First-principles data

Q: What does r2SCAN meta-GGA give for Ta at the coincidence interface of Cu(111) with Ti(0001) (one solute atom per 0.66 nm², matched at 4:3 surface cells, rotated by 30°, Ti strained by -0.6% and -0.6%) (remark: not checked against measurements; an idealized interface, with no sites tried inside the Ti; the conductor would break within itself first)?
A: The free-surface segregation energy from a substitutional site in bulk Cu (negative if bound) (solute on the Cu fracture surface) is -0.02 eV.